Simulation summary

Q: What does MACE-MPA-0 (machine-learned potential) give for Ni2In3 (#164) (-0.8% uniaxial strain along [11-20])?
A: The E(ε) − E(0) is 0.391 meV per atom and the uniaxial stress (tension positive) is -0.857 GPa.

Q: What does PBEsol give for Rb2PdOSe (Imm2) (+1.8% shear strain between [010] and [001])?
A: The E(ε) − E(0) is 0.145 meV per atom and the τ is 0.111 GPa.

Task: estimate the r²SCAN result for CdZn2HgSeTe3 (Cm) (+1% biaxial strain in the (001) plane).
Answer: E(ε) − E(0) 0.961 meV per atom and average in-plane stress (tensile positive) 0.505 GPa

Q: What does WC give for MgCdS2 (#160) (+1% uniaxial strain along [0001])?
A: The E(ε) − E(0) is 0.486 meV per atom and the uniaxial stress (tension positive) is 0.650 GPa.